Task: estimate the HSE06 result for a (1 1 0)-oriented surface of Au8Sb (No. 139) (12.6-Å-thick slab).
Answer: theoretical band gap 0.00 eV

Q: What does r²SCAN give for a (1 0 0)-oriented surface of Ca2CdAsBi (No. 36) (8.9-Å-thick slab)?
A: The theoretical band gap is 0.49 eV.

Q: What does r²SCAN give for Cu3MgO4 (No. 65)?
A: The theoretical band gap is 0.00 eV.

Q: What does HSE06 give for a (11-20)-oriented surface of CrCsSe2 (No. 166) (9.6-Å-thick slab)?
A: The theoretical band gap is 1.05 eV.

Q: What does HSE06 give for LaCmCl6 (No. 174)?
A: The theoretical band gap is 5.61 eV.

Task: estimate the HLE16 result for a (10-10)-oriented surface of BeCs4P2 (No. 166) (5.2-Å-thick slab) (remark: doubtful: the gap is so narrow that the bands may be crossed or inverted).
Answer: theoretical band gap 0.04 eV

Task: estimate the GAM result for a (0 1 0)-oriented surface of MoAs2 (No. 12) (9.8-Å-thick slab).
Answer: theoretical band gap 0.00 eV
In the lab, bulk MoAs2 (C2/m) shows a band gap of 0 eV (a metal, no gap).

Task: estimate the HSE06 result for Cu2SrO3 (No. 10).
Answer: theoretical band gap 0.00 eV

Q: What does HSE12s give for an ultrathin sheet of Ga5InTeSe5 (No. 8) (1 monolayer)?
A: The theoretical band gap is 2.59 eV.

Q: What does PBEsol give for a slab model of the (100) surface of Pd3W (thickness ≈ 9 Å, indexed as {0001} in the underlying hexagonal cell, Au substituted for the outermost Pd)?
A: The theoretical band gap is 0.00 eV.

Q: What does vdW-DF2 give for SnVO4 (No. 65)?
A: The theoretical band gap is 0.26 eV.

Task: estimate the HSE12 result for AuPdLaGe2 (No. 129).
Answer: theoretical band gap 0.00 eV